First-principles data

| Crystal | Symmetry | System | Functional | Remark | Result | expt. |
|---|---|---|---|---|---|---|
| SbRh3 | Pm-3m | on the lattice of VRh3 | r2SCAN | - | λe-ph 0.155; electronic mean free path at room temperature 15.38 nm | - |
| ordered Ba0.75Sr0.25 | Pm-3m | - | PBEsol | - | λe-ph 0.486; electronic mean free path at room temperature 4.305 nm | - |
| Sc6In2O | Fm-3m | - | r2SCAN | - | λe-ph 0.483; electronic mean free path at room temperature 2.803 nm | - |
| W2VSi6 | Fmmm | - | r2SCAN | - | λe-ph 0.207; electronic mean free path at room temperature 11.29 nm | - |
| CaScNi2Al4 | Amm2 | lattice fixed to that of YScNi2Al4 | PBEsol | - | λe-ph 0.313; electronic mean free path at room temperature 6.689 nm | - |
| MgYAgCu | F-43m | - | PBEsol | doubtful: two programs disagree under PBEsol | λe-ph 0.656 | - |
| MgPt6Zn | Fm-3m | - | r2SCAN | - | λe-ph 0.564; electronic mean free path at room temperature 5.078 nm | - |
| ScZr3 | Pmm2 | lattice fixed to that of YZr3 | PBEsol | - | λe-ph 0.395; electronic mean free path at room temperature 4.370 nm | - |
| YCuAg | C2/m | - | r2SCAN | - | λe-ph 0.286; electronic mean free path at room temperature 9.270 nm | - |
| AuAs | Cmcm | - | r2SCAN | - | λe-ph 0.477; electronic mean free path at room temperature 8.350 nm | - |
| Cu3Al5 | Cmm2 | - | r2SCAN | - | λe-ph 0.333; electronic mean free path at room temperature 14.81 nm | - |
| HfNbC2 | R-3m | +3% biaxial strain in (11-20), no Poisson relaxation | r2SCAN | - | λe-ph 0.888; electronic mean free path at room temperature 3.159 nm | - |
| hcp Zr | - | shear strain of +3% between the [11-20] and [0001] directions | PBEsol | - | λe-ph 0.694; electronic mean free path at room temperature 3.040 nm | Zr (hcp, P63/mmc): electron–phonon coupling constant = 0.41 (by McMillan's formula, Coulomb pseudopotential taken as 0.13) |
| MgPtPdAu | Pmmm | - | r2SCAN | - | λe-ph 0.251; electronic mean free path at room temperature 17.00 nm | - |
| HfRe | Pm-3m | on the lattice of TiRe | r2SCAN | - | λe-ph 0.267; electronic mean free path at room temperature 19.30 nm | - |
| Hf2ZrVN2 | Pm | lattice fixed to that of Hf2TiVN2 | r2SCAN | - | λe-ph 0.327; electronic mean free path at room temperature 5.562 nm | - |
| ordered Ti0.5Zr0.5Zn | Fm-3m | lattice fixed to that of HfZrZn2 | r2SCAN | doubtful | λe-ph 0.096; electronic mean free path at room temperature 14.41 nm | - |
| ScMo2B4 | Immm | - | r2SCAN | - | λe-ph 0.404; electronic mean free path at room temperature 9.541 nm | - |
| Ta2WNbC2 | Pm | - | r2SCAN | - | λe-ph 0.385; electronic mean free path at room temperature 7.912 nm | - |
| AgAl7 | C2/m | lattice fixed to that of CuAl7 | PBEsol | - | λe-ph 0.373; electronic mean free path at room temperature 15.09 nm | - |
| HfNb2TaC4 | Pmmm | lattice fixed to that of TiNb2TaC4 | r2SCAN | - | λe-ph 0.736; electronic mean free path at room temperature 4.798 nm | - |
| C54-TiSi2 | - | under uniaxial strain of +1.2% in the [001] direction | PBEsol | - | λe-ph 0.271; electronic mean free path at room temperature 11.96 nm | - |
| Sc6Ga2O | Fm-3m | lattice fixed to that of Sc6Al2O | r2SCAN | - | λe-ph 0.629; electronic mean free path at room temperature 2.107 nm | - |
| IrRh2 | Immm | - | PBEsol | - | λe-ph 0.382; electronic mean free path at room temperature 7.658 nm | - |
| rock-salt TiN | Fm-3m | - | r2SCAN | - | λe-ph 0.756; electronic mean free path at room temperature 3.756 nm | - |
| TiMoN2 | Pmmn | - | r2SCAN | - | λe-ph 0.158; electronic mean free path at room temperature 14.68 nm | - |
| B2 RuAl | Pm-3m | +1% biaxial strain in the (110) plane, other dimensions held | r2SCAN | - | λe-ph 0.395; electronic mean free path at room temperature 8.350 nm | - |
| Mo2PtNi | Pmmm | - | r2SCAN | - | λe-ph 0.482; electronic mean free path at room temperature 6.438 nm | - |
| TiRu2Al3 | Pm | - | r2SCAN | - | λe-ph 0.322; electronic mean free path at room temperature 6.968 nm | - |
| MgAg3 | Pmmm | - | r2SCAN | - | λe-ph 0.209; electronic mean free path at room temperature 27.62 nm | - |
| Ti2IrAl5 | C222 | - | r2SCAN | - | λe-ph 0.563; electronic mean free path at room temperature 3.974 nm | - |
| ZrAuZn2 | Fm-3m | lattice fixed to that of TiAuZn2 | r2SCAN | - | λe-ph 0.687; electronic mean free path at room temperature 4.819 nm | - |